Calculated properties

With PBEsol ΔSCF on r2SCAN+rVV10 geometries, we obtain for a surface Y atom (bonded to 5 O, and to O of the adsorbate; 1.5 Å below the adsorbate-free surface's top heavy atom; one of 2 alike) beside reacted acetic acid (split into C2H3O2 (on Y) and H (on O)) on hydroxylated bixbyite Y₂O₃(111) surface with 3.1 bridging OH groups per nm² (surface coverage 0.52 nm⁻²) (remark: its lab check passed, but had no case like this; other products may be lower; less sure for a transition metal in a compound) a core-level Y 3d5/2 binding-energy shift (relative to the substrate's own line) of 0.52 eV.